Simulation summary

α-aluminum oxide [R-3c], C–Cl complex (C_O–Cl_O), charge 0, spin 1/2, about C1 symmetry, nucleus: O with 4 Al at 1.86 to 1.96 Å, 2.69 Å from the atom with the most spin | DD-PBE0 on HSE06 geometries | isotropic hyperfine parameter a for ¹⁷O -32.7 MHz | ¹⁷O dipolar hyperfine coupling T (A∥ = a_iso + 2T) -5.59 MHz | e²qQ/h for ¹⁷O 2.26 MHz | net unpaired spin inside the atomic Voronoi polyhedron 0.039 electrons
monoclinic zirconium dioxide, C–Ge complex (C_O–Ge_Zr), charge +1, spin 1/2, on the O site with 4 Zr at a mean 2.21 Å, about C1 symmetry, nucleus: O with 1 C at 1.41 Å and 3 Zr at 2.15 to 2.43 Å, 1.41 Å from the atom with the most spin | r2SCAN on HSE06 geometries (remark: this charge is never the stable one; in a test radical the isotropic part was over 25% off the all-electron value) | isotropic hyperfine parameter a for ¹⁷O -27.4 MHz | ¹⁷O dipolar hyperfine coupling T (A∥ = a_iso + 2T) -20.9 MHz
α-quartz germania, Mg on the Ge site, charge +2, spin 2, about C1 symmetry, nucleus: O with 1 Ge at 1.80 Å, with the most spin | HSE06 (remark: a lower, rearranged state exists; the ground state is unsure) | isotropic hyperfine parameter a for ¹⁷O -16.4 MHz | ¹⁷O dipolar hyperfine coupling T (A∥ = a_iso + 2T) -33.2 MHz | e²qQ/h for ¹⁷O -14.5 MHz | ηQ 0.82 | net unpaired spin inside the atomic Voronoi polyhedron 1.041 electrons | integrated s spin density inside the atomic PAW sphere 0.016 electrons
HZO (HfZrO4) [Pc], Y–vacancy complex (Y_Hf–Vac_O), polar orthorhombic phase, Hf and Zr in alternate (001) planes, charge 0, spin 1/2, on the O site with 2 Hf and 1 Zr at a mean 2.11 Å, about C1 symmetry, nucleus: O with 2 Hf at 2.08 to 2.34 Å and 2 Zr at 2.17 to 2.22 Å, 2.22 Å from the atom with the most spin | r2SCAN on HSE06 geometries (remark: in a test radical the isotropic part was over 25% off the all-electron value) | isotropic hyperfine parameter a for ¹⁷O -15.7 MHz | ¹⁷O dipolar hyperfine coupling T (A∥ = a_iso + 2T) -4.76 MHz
β-gallium(III) oxide, Ca–Cl complex (Ca_Ga–Cl_O), charge +2, spin 1, on the Ga site with 4 O at a mean 1.84 Å and the O site with 3 Ga at a mean 1.91 Å, about C1 symmetry, nucleus: O with 2 Ga at 1.85 to 1.90 Å and 1 Ca at 2.15 Å, 3.83 Å from the atom with the most spin | PBEsol on HSE06 geometries | isotropic hyperfine parameter a for ¹⁷O -30.6 MHz | ¹⁷O dipolar hyperfine coupling T (A∥ = a_iso + 2T) -32.1 MHz | e²qQ/h for ¹⁷O 7.35 MHz | net unpaired spin inside the atomic Voronoi polyhedron 0.414 electrons
hafnia (HfO2) [Pca2_1], Ti–vacancy complex (Ti_Hf–Vac_O), charge -1, spin 1/2, on the O site with 4 Hf at a mean 2.18 Å, about C1 symmetry, nucleus: O with 1 Ti at 1.99 Å and 2 Hf at 2.06 to 2.10 Å, 1.99 Å from the atom with the most spin | HSE06 (remark: the electron may be partly the host's own) | isotropic hyperfine parameter a for ¹⁷O 4.56 MHz | ¹⁷O dipolar hyperfine coupling T (A∥ = a_iso + 2T) -0.88 MHz | e²qQ/h for ¹⁷O 1.64 MHz | ηQ 0.53 | net unpaired spin inside the atomic Voronoi polyhedron -0.001 electrons | integrated s spin density inside the atomic PAW sphere -0.001 electrons
rock-salt magnesium oxide, Sc–Sc complex (Sc_Mg–Sc_Mg), charge 0, spin 1, about D2h symmetry, nucleus: O with 6 Mg at 2.08 to 2.11 Å, 4.67 Å from the atom with the most spin, mean of 4 alike | HSE06 | isotropic hyperfine parameter a for ¹⁷O -0.42 MHz | ¹⁷O dipolar hyperfine coupling T (A∥ = a_iso + 2T) -0.12 MHz | e²qQ/h for ¹⁷O 0.16 MHz | ηQ 0.26 | net unpaired spin inside the atomic Voronoi polyhedron 0.001 electrons
α-quartz silica [P3_221], S–O complex (S_O–O_i), charge +1, spin 1/2, about C1 symmetry, nucleus: O with 2 Si at 1.62 Å, 3.07 Å from the atom with the most spin | DD-PBE0 on HSE06 geometries | isotropic hyperfine parameter a for ¹⁷O -12.3 MHz | ¹⁷O dipolar hyperfine coupling T (A∥ = a_iso + 2T) -2.67 MHz | e²qQ/h for ¹⁷O -5.36 MHz | net unpaired spin inside the atomic Voronoi polyhedron 0.021 electrons
wurtzite zinc oxide, Pd on the Zn site, charge +1, spin 3/2, about C3v symmetry, nucleus: O with 3 Zn at 2.01 Å and 1 Pd at 2.06 Å, 2.06 Å from the atom with the most spin | DD-PBE0 on HSE06 geometries | isotropic hyperfine parameter a for ¹⁷O -23.7 MHz | ¹⁷O dipolar hyperfine coupling T (A∥ = a_iso + 2T) -11.6 MHz | e²qQ/h for ¹⁷O -3.57 MHz | net unpaired spin inside the atomic Voronoi polyhedron 0.282 electrons
HfSiO4 [I41/amd], F on O's site next to La on Hf's site, charge -1, spin 1/2, about Cs symmetry, nucleus: O with 1 Si at 1.64 Å and 2 Hf at 2.12 to 2.17 Å, 2.88 Å from the atom with the most spin | r2SCAN on HSE06 geometries (remark: this charge is never the stable one; in a test radical the isotropic part was over 25% off the all-electron value) | isotropic hyperfine parameter a for ¹⁷O -68.3 MHz | ¹⁷O dipolar hyperfine coupling T (A∥ = a_iso + 2T) -7.80 MHz
anatase TiO2 [I41/amd], Cr on Ti's site, charge +1, spin 1/2, about Cs symmetry, nucleus: O with 2 Ti at 1.93 to 1.96 Å and 1 Cr at 1.98 Å, 1.98 Å from the atom with the most spin | PBEsol on HSE06 geometries | isotropic hyperfine parameter a for ¹⁷O 1.22 MHz | ¹⁷O dipolar hyperfine coupling T (A∥ = a_iso + 2T) 1.12 MHz | e²qQ/h for ¹⁷O -2.56 MHz | net unpaired spin inside the atomic Voronoi polyhedron -0.007 electrons
zircon-type ZrSiO4, Al on the Si site, charge +1, spin 1, about C2 symmetry, nucleus: O with 1 Si at 1.63 Å and 2 Zr at 2.14 to 2.28 Å, 2.81 Å from the atom with the most spin, mean of 2 alike | r2SCAN on HSE06 geometries (remark: a lower, rearranged state exists; in a test radical the isotropic part was over 25% off the all-electron value) | isotropic hyperfine parameter a for ¹⁷O -2.24 MHz | ¹⁷O dipolar hyperfine coupling T (A∥ = a_iso + 2T) -3.18 MHz